DFT results

| formula | space group | case | functional | result |
|---|---|---|---|---|
| ordered Ba0.5Sr0.5HfO3 | P4/mmm, no. 123 | ε_biax = +3% in the (110) plane | HSE06@PBE | theoretical smallest direct gap 5.299 eV |
| NaMgPt4 | P-6, no. 174 | - | GGA-PBE | density of states within about 0.2 eV of the Fermi level 0.492 states/eV per atom |